Computed values

Zr3Cr8Al (#156), point defect W_Zr (next to 12 Cr and 4 Zr), 1 in every 9 substituted; PBEsol; substitution energy 0.2 eV
SnGe9Si2 (#8), point defect Ga_Ge (site 4 of 9), 1 in every 27 substituted; HSE06 (remark: doubtful: it includes the strain energy of another functional's geometry); substitution energy 0.4 eV
Ag2Zn5Al (I4/mmm), Li substituting for Zn (next to 4 Ag, 2 Al and 6 Zn), 1 in 20; OFR2 (remark: doubtful: it includes the strain energy of another functional's geometry); substitution energy -0.8 eV
ZrTi2C3 (I4/mmm), Si substituting for C (next to 2 Ti and 4 Zr), 1 in 15; r2SCAN+SOC; substitution energy 3.8 eV
MgZr2Ir3 (#123), point defect Pt_Ir (next to 6 Ir, 4 Mg and 4 Zr), 1 in every 12 substituted; PBEsol; substitution energy -0.4 eV
Ga8TeSe4S3 (#156), point defect Cd_Ga (site 1 of 8), 1 in every 24 substituted; rVV10; substitution energy 0.6 eV
B2 PdAl (Pm-3m), Ti substituting for Al, 1 in 16; r2SCAN+D3(BJ)-ATM (remark: doubtful); substitution energy 0.8 eV
Li2MnBr5 (#8), point defect Ti_Mn, 1 in every 4 substituted; r2SCAN; substitution energy -2.1 eV
Sr2YAg2 (#127), point defect In_Ag, 1 in every 12 substituted; HSE06 (remark: doubtful: it includes the strain energy of another functional's geometry); substitution energy -0.4 eV
NbPd5Zn (#123), point defect Al_Zn, 1 in every 4 substituted; r2SCAN+SOC; substitution energy -1.2 eV
NaGaSi (P-3m1), Mg substituting for Na, 1 in 18; vdW-DF-cx (remark: doubtful: it includes the strain energy of another functional's geometry); substitution energy 0.8 eV
triclinic CaGe2O5, point defect Pt_Ca, 1 in every 4 substituted; PET-OMAD-S (machine-learned potential); substitution energy 8.5 eV